DFT results

a-SiO2 (4.1 OH/nm²), bis(ethylcyclopentadienyl)ruthenium adsorbed on a full inhibitor layer of (3-aminopropyl)triethoxysilane (bound by APTES + H* → SiC7H18NO2* + C2H6O; 1.4 per nm²), 1.45 nm² supercell by HSE06-D3(BJ)//r2SCAN+rVV10 (remark: not checked against measurements; one patch of a glass that a learned potential made; the slab has a lower form) → molecular E_ads, negative for exothermic adsorption -0.89 eV